Simulation summary

[HSE06] Mg2SiO4 (magnesium orthosilicate) in No. 164, Pd at the Si position (PdSi), 1 in 6: calculated HOMO-LUMO gap = 3.379 eV
[PBEsol] double perovskite HoBa2SbO6, Hf at the Sb position (HfSb), 1 in 4 (remark: not the ground state; doubtful): calculated HOMO-LUMO gap = 0.000 eV